Computed values

Q: What does harmonic transition-state theory on RPBE//rev-vdW-DF2 give for the reaction SiIOC(CH3)(CHC(CH3)(O))* → acac* + SiI* on Si-terminated IrSi(011) (axes b < a < c) (acac: acetylacetonate) (remark: a much lower path may exist)?
A: The log10 k_fwd (s⁻¹) at 200 °C is 2.9, the log10 k_fwd (s⁻¹) at 300 °C is 4.7 and the log10 k_fwd (s⁻¹) at 400 °C is 5.9.

Task: estimate the harmonic transition-state theory on optB88-vdW//rev-vdW-DF2 result for the surface reaction CCO_ads → C2_ads + O_ads on single-crystal Ir(211) (remark: the same calculation in rev-vdW-DF2 missed its lab check on barriers).
Answer: log10 k_fwd (s⁻¹) at 200 °C -5.0, log10 k_fwd (s⁻¹) at 300 °C -1.9, log10 k_fwd (s⁻¹) at 400 °C 0.2 and log10 of the reverse rate constant in s⁻¹ at 300 °C, per site at unit coverages -4.7

Task: estimate the harmonic transition-state theory on RPBE//rev-vdW-DF2 result for the reaction Rh(hfac)(CO)* → Rh(hfac)* + CO* on Rh(111) (hfac: hexafluoroacetylacetonate).
Answer: log10 k_fwd (s⁻¹) at 200 °C 6.8, log10 k_fwd (s⁻¹) at 300 °C 7.8, log10 k_fwd (s⁻¹) at 400 °C 8.5 and log10 of the reverse rate constant in s⁻¹ at 300 °C, per site at unit coverages 9.8

Q: What does harmonic transition-state theory on rev-vdW-DF2 give for the reaction Al(C2H5)3I* → Al(C2H5)3* + I* on Al/Sc-terminated Al3Sc(111) (remark: this method missed its lab check on barriers)?
A: The log10 k_fwd (s⁻¹) at 200 °C is 11.0, the log10 k_fwd (s⁻¹) at 300 °C is 11.2, the log10 k_fwd (s⁻¹) at 400 °C is 11.3 and the log10 of the reverse rate constant in s⁻¹ at 300 °C, per site at unit coverages is 7.8.

Task: estimate the harmonic transition-state theory on rev-vdW-DF2 result for the reaction Co(Me-amd)2* + H* → Co(Me-amd)* + HMe-amd* on Si-terminated CoSi2(111) (HMe-amd: N,N'-dimethylacetamidine, Me-amd: N,N'-dimethylacetamidinate) (remark: this method missed its lab check on barriers).
Answer: log10 of the forward rate constant in s⁻¹ at 200 °C, per site at unit coverages 5.5, log10 of the forward rate constant in s⁻¹ at 300 °C, per site at unit coverages 6.8, log10 of the forward rate constant in s⁻¹ at 400 °C, per site at unit coverages 7.8 and log10 of the reverse rate constant in s⁻¹ at 300 °C, per site at unit coverages 0.6

Q: What does harmonic transition-state theory on rev-vdW-DF2 give for *SiH3CH3 → *CH3 + *SiH3 on the Si-terminated (111) facet of C54-TiSi2 (remark: this method missed its lab check on barriers)?
A: The log10 k_fwd (s⁻¹) at 200 °C is 3.4, the log10 k_fwd (s⁻¹) at 300 °C is 4.8, the log10 k_fwd (s⁻¹) at 400 °C is 5.8, the log10 of the reverse rate constant in s⁻¹ at 300 °C, per site at unit coverages is 6.1 and the log10 γ at 300 °C, γ = reaction probability per gas-surface collision is -7.4.

Task: estimate the harmonic transition-state theory on r²SCAN+rVV10//rev-vdW-DF2 result for CHCCHC* → 2 CHC* on Ru(10-15) (remark: the same calculation in rev-vdW-DF2 missed its lab check on barriers).
Answer: log10 k_fwd (s⁻¹) at 200 °C 3.2, log10 k_fwd (s⁻¹) at 300 °C 5.1, log10 k_fwd (s⁻¹) at 400 °C 6.4 and log10 of the reverse rate constant in s⁻¹ at 300 °C, per site at unit coverages -6.0

Task: estimate the harmonic transition-state theory on rev-vdW-DF2 result for the surface reaction MoOBr3_ads → MoBr3_ads + O_ads on single-crystal Mo(111) (remark: this method missed its lab check on barriers; only an estimate, as no saddle converged; further bonds break past the saddle).
Answer: log10 k_fwd (s⁻¹) at 200 °C 11.7, log10 k_fwd (s⁻¹) at 300 °C 11.8, log10 k_fwd (s⁻¹) at 400 °C 11.9 and log10 of the reverse rate constant in s⁻¹ at 300 °C, per site at unit coverages -2.8

Q: What does harmonic transition-state theory on RPBE//rev-vdW-DF2 give for the reaction CH3CH2CH2CH3* → CH3CH2CH2CH2* + H* on Ni(111) (remark: the reactant is unbound in this method, so this means little)?
A: The log10 k_fwd (s⁻¹) at 200 °C is 2.4, the log10 k_fwd (s⁻¹) at 300 °C is 4.0 and the log10 k_fwd (s⁻¹) at 400 °C is 5.2.

Q: What does harmonic transition-state theory on optB88-vdW//rev-vdW-DF2 give for the reaction Ru(EtCp)2* → Ru(cyclo[C(CHCH3)CHCHCHCH])(EtCp)* + H* on Ru/Si-terminated CsCl-type RuSi(110) (remark: the same calculation in rev-vdW-DF2 missed its lab check on barriers)?
A: The log10 k_fwd (s⁻¹) at 200 °C is 3.6, the log10 k_fwd (s⁻¹) at 300 °C is 5.2, the log10 k_fwd (s⁻¹) at 400 °C is 6.2, the log10 of the reverse rate constant in s⁻¹ at 300 °C, per site at unit coverages is 7.4 and the log10 γ at 300 °C, γ = reaction probability per gas-surface collision is -3.7.

Task: estimate the harmonic transition-state theory on rev-vdW-DF2 result for C2H2(ads) → CHC(ads) + H(ads) on Al-terminated γ-TiAl(110) (remark: this method missed its lab check on barriers).
Answer: log10 k_fwd (s⁻¹) at 200 °C 9.0, log10 k_fwd (s⁻¹) at 300 °C 9.8, log10 k_fwd (s⁻¹) at 400 °C 10.3, log10 of the reverse rate constant in s⁻¹ at 300 °C, per site at unit coverages 6.0 and log10 γ at 300 °C, γ = reaction probability per gas-surface collision 0.0

Task: estimate the harmonic transition-state theory on rev-vdW-DF2 result for the dissociation of adsorbed SiI3CH3 into adsorbed CH3 and SiI3 on the Si-terminated Mo3Si(110) surface (remark: this method missed its lab check on barriers).
Answer: log10 k_fwd (s⁻¹) at 200 °C -3.4, log10 k_fwd (s⁻¹) at 300 °C -0.5, log10 k_fwd (s⁻¹) at 400 °C 1.5, log10 of the reverse rate constant in s⁻¹ at 300 °C, per site at unit coverages -2.1 and log10 γ at 300 °C, γ = reaction probability per gas-surface collision -0.1

Task: estimate the harmonic transition-state theory on r²SCAN+rVV10//rev-vdW-DF2 result for CH3N(CH2)CH3(a) → N(CH3)2(a) + CH2(a), θ-CuAl2(001), Al termination (remark: the same calculation in rev-vdW-DF2 missed its lab check on barriers).
Answer: log10 k_fwd (s⁻¹) at 200 °C 4.4, log10 k_fwd (s⁻¹) at 300 °C 6.1, log10 k_fwd (s⁻¹) at 400 °C 7.3 and log10 of the reverse rate constant in s⁻¹ at 300 °C, per site at unit coverages -6.4

Task: estimate the harmonic transition-state theory on rev-vdW-DF2 result for the formation of C* and OH* from CH* and O* on the Co(0001) facet (remark: this method missed its lab check on barriers).
Answer: log10 of the forward rate constant in s⁻¹ at 200 °C, per site at unit coverages -2.9, log10 of the forward rate constant in s⁻¹ at 300 °C, per site at unit coverages -0.1, log10 of the forward rate constant in s⁻¹ at 400 °C, per site at unit coverages 1.9 and log10 of the reverse rate constant in s⁻¹ at 300 °C, per site at unit coverages 5.0

Task: estimate the harmonic transition-state theory on optB88-vdW//rev-vdW-DF2 result for the reaction Cu(iPr-amd)* + O* → Cu(CH3CH(CH3)NC(CH3)NC(CH3)CH3)* + OH* on Cu(111) (iPr-amd: N,N'-diisopropylacetamidinate) (remark: the same calculation in rev-vdW-DF2 missed its lab check on barriers).
Answer: log10 of the forward rate constant in s⁻¹ at 200 °C, per site at unit coverages 7.1, log10 of the forward rate constant in s⁻¹ at 300 °C, per site at unit coverages 8.3, log10 of the forward rate constant in s⁻¹ at 400 °C, per site at unit coverages 9.1 and log10 of the reverse rate constant in s⁻¹ at 300 °C, per site at unit coverages 1.1

Q: What does harmonic transition-state theory on optB88-vdW//rev-vdW-DF2 give for the reaction HfN* → Hf* + N* on Hf/N-terminated HfN(100) (remark: the same calculation in rev-vdW-DF2 missed its lab check on barriers; the program warned about an electronic state)?
A: The log10 k_fwd (s⁻¹) at 200 °C is -20.5, the log10 k_fwd (s⁻¹) at 300 °C is -14.8, the log10 k_fwd (s⁻¹) at 400 °C is -10.7 and the log10 of the reverse rate constant in s⁻¹ at 300 °C, per site at unit coverages is 11.3.

Task: estimate the harmonic transition-state theory on optB88-vdW//rev-vdW-DF2 result for the PtCl2(CO)2* → PtCl2(CO)* + CO* reaction on silicon-terminated PtSi(011) (axes b < a < c) (remark: the same calculation in rev-vdW-DF2 missed its lab check on barriers; a pose with a barely broken bond is lower; it probably has a faster way to split; only an estimate, as no saddle converged).
Answer: log10 k_fwd (s⁻¹) at 200 °C 11.9, log10 k_fwd (s⁻¹) at 300 °C 12.1 and log10 k_fwd (s⁻¹) at 400 °C 12.2

Q: What does harmonic transition-state theory on RPBE//rev-vdW-DF2 give for the reaction cyclo[CH2CH2CH2CH2CH]* → cyclo[CH2CH2CH2CHCH]* + H* on Si-terminated ZrSi2(021) (axes c < a < b)?
A: The log10 k_fwd (s⁻¹) at 200 °C is -3.2, the log10 k_fwd (s⁻¹) at 300 °C is -0.4, the log10 k_fwd (s⁻¹) at 400 °C is 1.5 and the log10 of the reverse rate constant in s⁻¹ at 300 °C, per site at unit coverages is 1.8.

Task: estimate the harmonic transition-state theory on rev-vdW-DF2 result for the reaction Mo(NH2)(CO)* → Mo(NH2)* + CO* on Mo/N-terminated β-Mo2N(001) (remark: this method missed its lab check on barriers).
Answer: log10 k_fwd (s⁻¹) at 200 °C 6.8, log10 k_fwd (s⁻¹) at 300 °C 8.0 and log10 k_fwd (s⁻¹) at 400 °C 8.8

Q: What does harmonic transition-state theory on r²SCAN+rVV10//rev-vdW-DF2 give for COOH(a) → CO(a) + OH(a), NiSi(111), Ni/Si termination (remark: the same calculation in rev-vdW-DF2 missed its lab check on barriers)?
A: The log10 k_fwd (s⁻¹) at 200 °C is 6.6, the log10 k_fwd (s⁻¹) at 300 °C is 7.8, the log10 k_fwd (s⁻¹) at 400 °C is 8.7 and the log10 of the reverse rate constant in s⁻¹ at 300 °C, per site at unit coverages is -0.3.

Task: estimate the harmonic transition-state theory on r²SCAN+rVV10//rev-vdW-DF2 result for the reaction Ru(chd)* → Ru(cyclo[CH2CHCHCHCHCH])* + H* on Al-terminated RuAl(100) (chd: 1,3-cyclohexadiene) (remark: the same calculation in rev-vdW-DF2 missed its lab check on barriers; the barrier may be too low, as DFT didn't follow the whole path).
Answer: log10 k_fwd (s⁻¹) at 200 °C 7.9, log10 k_fwd (s⁻¹) at 300 °C 8.8, log10 k_fwd (s⁻¹) at 400 °C 9.5 and log10 of the reverse rate constant in s⁻¹ at 300 °C, per site at unit coverages 11.3

Q: What does harmonic transition-state theory on optB88-vdW//rev-vdW-DF2 give for the decomposition of chemisorbed or physisorbed BBB to surface-bound B2 and B on Al/Ir-terminated IrAl(110) (remark: the same calculation in rev-vdW-DF2 missed its lab check on barriers)?
A: The log10 k_fwd (s⁻¹) at 200 °C is 0.3, the log10 k_fwd (s⁻¹) at 300 °C is 2.5, the log10 k_fwd (s⁻¹) at 400 °C is 4.1 and the log10 of the reverse rate constant in s⁻¹ at 300 °C, per site at unit coverages is 5.3.

Q: What does harmonic transition-state theory on r²SCAN+rVV10//rev-vdW-DF2 give for SiF3CH3(ads) → SiF2CH3(ads) + F(ads) on Si-terminated tetragonal MoSi2(112) (remark: the same calculation in rev-vdW-DF2 missed its lab check on barriers)?
A: The log10 k_fwd (s⁻¹) at 200 °C is 1.8, the log10 k_fwd (s⁻¹) at 300 °C is 3.6, the log10 k_fwd (s⁻¹) at 400 °C is 4.8, the log10 of the reverse rate constant in s⁻¹ at 300 °C, per site at unit coverages is -3.1 and the log10 γ at 300 °C, γ = reaction probability per gas-surface collision is -9.3.

Task: estimate the harmonic transition-state theory on RPBE//rev-vdW-DF2 result for CHNH(ads) → CNH(ads) + H(ads) on Si-terminated tetragonal WSi2(112) (remark: the surface itself rearranges; the barrier may be too low, as DFT didn't follow the whole path).
Answer: log10 k_fwd (s⁻¹) at 200 °C 1.9, log10 k_fwd (s⁻¹) at 300 °C 3.8, log10 k_fwd (s⁻¹) at 400 °C 5.1 and log10 of the reverse rate constant in s⁻¹ at 300 °C, per site at unit coverages 4.4

Q: What does harmonic transition-state theory on RPBE//rev-vdW-DF2 give for the surface step Al(CH3)2Cl2* + NiCl* → Al(CH3)Cl2* + Ni(CH3)Cl* on the Al/Ni-terminated (110) face of NiAl (remark: only an estimate, as no saddle converged)?
A: The log10 of the forward rate constant in s⁻¹ at 200 °C, per site at unit coverages is 3.2, the log10 of the forward rate constant in s⁻¹ at 300 °C, per site at unit coverages is 4.7, the log10 of the forward rate constant in s⁻¹ at 400 °C, per site at unit coverages is 5.7 and the log10 of the reverse rate constant in s⁻¹ at 300 °C, per site at unit coverages is 1.5.

Q: What does harmonic transition-state theory on RPBE//rev-vdW-DF2 give for the surface reaction AlH_ad → Al_ad + H_ad on the Al termination of Al3Ti(110)?
A: The log10 k_fwd (s⁻¹) at 200 °C is 6.5, the log10 k_fwd (s⁻¹) at 300 °C is 7.6, the log10 k_fwd (s⁻¹) at 400 °C is 8.4 and the log10 of the reverse rate constant in s⁻¹ at 300 °C, per site at unit coverages is 8.9.

Q: What does harmonic transition-state theory on r²SCAN+rVV10//rev-vdW-DF2 give for the surface reaction SiHN(C(CH3)(NCH(CH3)2))(CH(CH3)2)(ads) → iPr-AMD(ads) + SiH(ads) on δ-Ni2Si(100) with Ni termination (lattice parameters b < a < c) (iPr-amd: N,N'-diisopropylacetamidinate) (remark: the same calculation in rev-vdW-DF2 missed its lab check on barriers)?
A: The log10 k_fwd (s⁻¹) at 200 °C is 1.2, the log10 k_fwd (s⁻¹) at 300 °C is 3.2, the log10 k_fwd (s⁻¹) at 400 °C is 4.7 and the log10 of the reverse rate constant in s⁻¹ at 300 °C, per site at unit coverages is 5.0.

Task: estimate the harmonic transition-state theory on optB88-vdW//rev-vdW-DF2 result for C2H5_ads → C2H4_ads + H_ads on aluminum-terminated Al3Ta(110) (remark: the same calculation in rev-vdW-DF2 missed its lab check on barriers).
Answer: log10 k_fwd (s⁻¹) at 200 °C 0.6, log10 k_fwd (s⁻¹) at 300 °C 2.7, log10 k_fwd (s⁻¹) at 400 °C 4.3 and log10 of the reverse rate constant in s⁻¹ at 300 °C, per site at unit coverages 9.0

Task: estimate the harmonic transition-state theory on optB88-vdW//rev-vdW-DF2 result for HfI3* → HfI2* + I* on Si-terminated HfSi(210) (b < c < a) (remark: the same calculation in rev-vdW-DF2 missed its lab check on barriers).
Answer: log10 k_fwd (s⁻¹) at 200 °C 7.1, log10 k_fwd (s⁻¹) at 300 °C 8.0, log10 k_fwd (s⁻¹) at 400 °C 8.6 and log10 of the reverse rate constant in s⁻¹ at 300 °C, per site at unit coverages 12.5

Q: What does harmonic transition-state theory on rev-vdW-DF2 give for the reaction Si2* → 2 Si* on Al/Rh-terminated RhAl(110) (remark: this method missed its lab check on barriers; an adsorbate's atoms are at most weakly bonded to each other)?
A: The log10 k_fwd (s⁻¹) at 200 °C is 12.2, the log10 k_fwd (s⁻¹) at 300 °C is 12.3 and the log10 k_fwd (s⁻¹) at 400 °C is 12.3.

Q: What does harmonic transition-state theory on RPBE//rev-vdW-DF2 give for adsorbed NbBr5 + adsorbed H → adsorbed NbBr4 + adsorbed HBr on Si-terminated NbSi2(10-12) (remark: a lower path, on which other bonds change too, may exist; probably too high; only an estimate, as no saddle converged; further bonds break past the saddle)?
A: The log10 of the forward rate constant in s⁻¹ at 200 °C, per site at unit coverages is 0.9, the log10 of the forward rate constant in s⁻¹ at 300 °C, per site at unit coverages is 3.3, the log10 of the forward rate constant in s⁻¹ at 400 °C, per site at unit coverages is 5.0 and the log10 of the reverse rate constant in s⁻¹ at 300 °C, per site at unit coverages is 5.8.

Task: estimate the harmonic transition-state theory on RPBE//rev-vdW-DF2 result for CH3C(C)CH(ads) → CH3CCH(ads) + C(ads) on mixed-terminated (Al/Co) CoAl(110).
Answer: log10 k_fwd (s⁻¹) at 200 °C 4.5, log10 k_fwd (s⁻¹) at 300 °C 5.9, log10 k_fwd (s⁻¹) at 400 °C 7.0 and log10 of the reverse rate constant in s⁻¹ at 300 °C, per site at unit coverages 1.7